Simulation summary

Calculations on BaNd2S4 [#122] with HSE06 yield an E_form of -2.3 eV atom⁻¹.
With r2SCAN+rVV10, we obtain for Mg8HgZn3Te12 [#1] an E_form of -0.8 eV atom⁻¹.